DFT results

α-aluminum(III) oxide (space group R-3c), F replacing O, charge 0, spin 1/2, about C2 symmetry, nucleus: Al with 6 O at 1.82 to 1.99 Å, 2.76 Å from the atom with the most spin, mean of 2 alike by PBEsol on HSE06 geometries (remark: this charge is never the stable one) => quadrupole coupling constant C_Q(²⁷Al) -3.17 MHz, N↑ − N↓ in the atom's Voronoi cell 0.010 electrons
wurtzite aluminium nitride, C replacing N, charge 0, spin 1/2, about Cs symmetry, nucleus: Al with 3 N at 1.87 to 1.89 Å and 1 C at 2.03 Å, 2.03 Å from the atom with the most spin by HSE06 => quadrupole coupling constant C_Q(²⁷Al) 8.93 MHz, nuclear quadrupole coupling asymmetry η 0.29, N↑ − N↓ in the atom's Voronoi cell 0.080 electrons, s-orbital spin population in the atom's PAW sphere 0.007 electrons, p-projected spin magnetization within the atom's PAW sphere 0.038 electrons, d-orbital spin population in the atom's PAW sphere 0.015 electrons